According to HSE06 on r2SCAN geometries, an O atom (bonded to 4 In at 2.15 to 2.38 Å) in amorphous In-Ga mixed oxide with a molar In-to-Ga ratio of 3:1 (defect-free, melt-quenched sample 1) (remark: such values missed their lab check; a learned potential made the glass) has an oxygen-17 quadrupolar coupling C_Q of 1.85 MHz.
According to r2SCAN ΔSCF on r2SCAN+rVV10 geometries, a C atom (bonded to 2 H, O and C) of intact adsorbed EtOH on bare, unpassivated (0001) surface of the α polymorph of Al2O3 (adsorbed at an areal density of 0.73/nm²) has a C 1s BE (vs. E_vac of the adsorbate-free surface, one-point calibration to experiment) of 292.58 eV.
At the scalar-relativistic r2SCAN level, a neutral He atom interacting with a neutral Zn atom in vacuum (lowest-energy electronic state found) shows an energy of the next electron configuration found above the lowest at 0.25 Å separation of 0.45 eV, an energy of the next electron configuration found above the lowest at 0.3 Å separation of 0.39 eV, an energy of the next electron configuration found above the lowest at 0.35 Å separation of 0.35 eV, an energy of the next electron configuration found above the lowest at 0.4 Å separation of 0.31 eV, an energy of the next electron configuration found above the lowest at 0.45 Å separation of 0.24 eV and an energy of the next electron configuration found above the lowest at 0.5 Å separation of 0.13 eV.
At the r2SCAN+rVV10 level, a free-standing (110) film of 10 cation layers cut from zinc blende (F-43m) AlN (indexed on a 4.4 × 4.4 × 4.4 Å cell, 2×2 cell, with 3 H2O taken up on each face per 54 Å² cell) (remark: not checked against measurements; sensitive to the arrangement of H; the k-mesh can miss a band edge) shows an electron affinity E_vac − EC (bulk EC, avg. of both faces) of 2.62 eV.